formula & method & remark & activation barrier from the adsorbed reactant [eV] \\
\hline
carbon-depositing step CCCC* → CCC* + C* on the (0001) face of ruthenium & optB88-vdW//rev-vdW-DF2 & the same calculation in rev-vdW-DF2 missed its lab check & 1.07 \\